Calculations on Hf4Ni7Ge6 (#229) (uniaxial [001] strain of +1.6%) with PBEsol yield a density of states within about 0.4 eV of the Fermi level of 0.741 states/eV per atom, an energy relative to the unstrained cell of 1.738 meV/atom and a uniaxial stress, positive in tension of 2.631 GPa.

Calculations on Hf4S5Te3 (Pm) (-1.5% uniaxial strain along [010]) with PBE+D3(BJ) yield a density of states within about 0.4 eV of the Fermi level of 0.178 states/eV per atom, an energy relative to the unstrained cell of 1.478 meV/atom and a uniaxial stress, positive in tension of -1.221 GPa.

Calculations on ordered Cs0.5Rb0.5AgF3 (#123) (P4/mmm-type order, 33% pairs of dissimilar atoms) with PBEsol (remark: doubtful: the cells may differ in a second way, such as a distortion that only some of them made, so their differences needn't come from the stated change) yield a density of states within about 0.4 eV of the Fermi level of 0.273 states/eV per atom and an energy relative to the I422 order of -0.467 meV/atom.

Calculations on Mo6PbS8 (R-3) with GFN1-xTB (tight binding) (remark: doubtful: the average over energy may be far from the value at the Fermi level itself, and can even change the other way) yield a density of states within about 0.4 eV of the Fermi level of 0.624 states/eV per atom.

With GFN1-xTB (tight binding), we obtain for Si2CGe (Cm) (+1.2% uniaxial strain along [100]) a density of states within about 0.4 eV of the Fermi level of 0.121 states/eV per atom, an energy relative to the unstrained cell of 1.286 meV/atom and a uniaxial stress, positive in tension of 1.977 GPa.

Calculations on BaLaAu10 (#47) with AM05 yield a density of states within about 0.4 eV of the Fermi level of 0.427 states/eV per atom.

Calculations on ScBP2 (#156) (in the AlBP2 lattice) with LDA yield a density of states within about 0.4 eV of the Fermi level of 0.424 states/eV per atom.

Calculations on RuCu9Al2 (P-3m1) with r2SCAN+rVV10 yield a density of states within about 0.4 eV of the Fermi level of 0.456 states/eV per atom.